Computed values

wz-AlN with a cation-site Gd concentration of 33.3%, stress-free, Al<sub>32</sub>Gd<sub>16</sub>N<sub>48</sub> SQS supercell, one configuration, monodomain by DFT-LDA (remark: not checked against measurements) → piezoelectric modulus e<sub>33</sub> 2.01 C m⁻², piezoelectric modulus e<sub>31</sub> -0.81 C m⁻², piezoelectric modulus e<sub>15</sub> -0.47 C m⁻², effective piezoelectric stress coefficient e<sub>31</sub>,f of a clamped film -1.89 C m⁻²
polar orthorhombic (Pca21) Hf<sub>0.5</sub>Zr<sub>0.5</sub>O<sub>2</sub> with N on 6.25% of the anion sites and compensating vacancies on 3.12% of the O sites, zero stress, single Hf<sub>16</sub>Zr<sub>16</sub>O<sub>58</sub>N<sub>4</sub> SQS, single domain, axis 1 ∥ long axis, axis 3 ∥ P (fluorite reference) by GGA-PBEsol (remark: not checked against measurements; functionals disagree widely) → piezoelectric modulus e<sub>33</sub> -0.36 C m⁻²
polar orthorhombic (Pca21) HfO2 with La on 6.25% of the cation sites, Gd on 6.25% of the cation sites and compensating vacancies on 3.12% of the O sites, stress-free, one quasi-random Hf28La2Gd2O62 cell, single domain, axis 1 the long one and 3 along the polarization as counted from fluorite by GGA-PBEsol (remark: not checked against measurements) → piezoelectric modulus e<sub>33</sub> -0.74 C m⁻², piezoelectric modulus e<sub>31</sub> -0.09 C m⁻², piezoelectric modulus e<sub>32</sub> -0.87 C m⁻², piezoelectric modulus e<sub>15</sub> 0.08 C m⁻², piezoelectric modulus e<sub>24</sub> 0.88 C m⁻²
polar orthorhombic (Pca21) Hf0.5Zr0.5O2 with Ti on 6.25% of the cation sites, (001) film at -1% biaxial strain, one quasi-random Hf15Zr15Ti2O64 cell, single domain, axis 1 the long one and 3 along the polarization as counted from fluorite by r²SCAN (remark: not checked against measurements) → piezoelectric modulus e<sub>33</sub> -1.29 C m⁻², piezoelectric modulus e<sub>31</sub> -2.15 C m⁻², piezoelectric modulus e<sub>32</sub> -1.99 C m⁻², piezoelectric modulus e<sub>15</sub> -0.35 C m⁻², piezoelectric modulus e<sub>24</sub> 0.76 C m⁻²
wurtzite ZnO with Na on 4.17% of the cation sites and Y on 4.17% of the cation sites, stress-free, one quasi-random Zn44Na2Y2O48 cell, single domain by r2SCAN+rVV10 (remark: not checked against measurements) → piezoelectric modulus e<sub>33</sub> 1.56 C m⁻², piezoelectric modulus e<sub>31</sub> -0.68 C m⁻², piezoelectric modulus e<sub>15</sub> -0.51 C m⁻², effective piezoelectric stress coefficient e<sub>31</sub>,f of a clamped film -1.63 C m⁻²
polar orthorhombic (Pca21) HfO<sub>2</sub> with N on 6.25% of the anion sites and compensating vacancies on 3.12% of the O sites, zero external stress, Hf<sub>32</sub>O<sub>58</sub>N<sub>4</sub> periodic cell, one domain, index 1 for the long axis and 3 for the polar axis, pointing along P relative to fluorite by HSE (remark: not checked against measurements) → piezoelectric modulus e<sub>33</sub> -0.37 C m⁻², piezoelectric modulus e<sub>31</sub> -0.77 C m⁻², piezoelectric modulus e<sub>32</sub> -0.89 C m⁻², piezoelectric modulus e<sub>15</sub> -0.12 C m⁻², piezoelectric modulus e<sub>24</sub> 0.81 C m⁻²
Gd- and Ta-codoped o-HfO<sub>2</sub> (Pca2₁), Gd at 3.12% and Ta at 3.12% of the cation sublattice, zero stress, single Hf<sub>30</sub>GdTaO<sub>64</sub> SQS, single domain, axis 1 ∥ long axis, axis 3 ∥ P (fluorite reference) by HSE (remark: not checked against measurements) → piezoelectric modulus e<sub>33</sub> -1.35 C m⁻², piezoelectric modulus e<sub>31</sub> -2.01 C m⁻², piezoelectric modulus e<sub>32</sub> -1.44 C m⁻², piezoelectric modulus e<sub>15</sub> -0.32 C m⁻², piezoelectric modulus e<sub>24</sub> 0.56 C m⁻²
Zn and Ti co-doped wurtzite AlN (16.7% and 16.7% of cation sites, respectively), (0001) film, +1% biaxial strain, one Al<sub>32</sub>Zn<sub>8</sub>Ti<sub>8</sub>N<sub>48</sub> SQS, single-domain by GGA-PBEsol (remark: not checked against measurements) → piezoelectric modulus e<sub>33</sub> 2.02 C m⁻², piezoelectric modulus e<sub>31</sub> -0.52 C m⁻², piezoelectric modulus e<sub>15</sub> -0.20 C m⁻², effective piezoelectric stress coefficient e<sub>31</sub>,f of a clamped film -1.50 C m⁻²